DFT results

PBEsol ΔSCF on r²SCAN+rVV10 geometries gives an F atom (bonded to Si, and to Al of the surface; F-Si 1.73 Å, F-surface Al 1.98 Å) of intact adsorbed SiF4 on amorphous Al2O3 with 7.2 F atoms/nm² (coverage 0.90 × 10¹⁴ cm⁻²) (remark: its lab check passed, but had no case like this; one small patch, and a learned potential made the glass; the surface is metastable, as it has a lower form; at best metastable, as a reacted form is lower; a bond of the surface opens) a F 1s binding energy (referenced to the vacuum level of the adsorbate-free surface, calibrated to one measured line) of 693.27 eV. HSE06 ΔSCF on r²SCAN+rVV10 geometries predicts that an F atom (bonded to Hf of the surface) of reacted HF (split into F (on Hf) and H (on O)) on fluorine-terminated m-HfO2(001) with a bridging F density of 7.6 nm⁻² (coverage 0.95 × 10¹⁴ cm⁻²) (remark: its lab check passed, but had no case like this; one of several forms of this termination; the surface is metastable, as it has a lower form; other products may be lower) has a F 1s binding energy (referenced to the vacuum level of the adsorbate-free surface, calibrated to one measured line) of 689.81 eV. RPBE ΔSCF on r²SCAN+rVV10 geometries predicts that an F atom (bonded to Ru of the surface) of intact adsorbed ClF3 on (2×2)-O/Ru(0001) (0.25 ML, hcp hollow) (coverage 0.99 × 10¹⁴ cm⁻²) (remark: its lab check passed, but had no case like this; partly dissociated, with a bond stretched by over 18%; at best metastable, as a reacted form is lower) has an EB(F 1s) (EF = 0, calibrated to one experimental line) of 682.64 eV.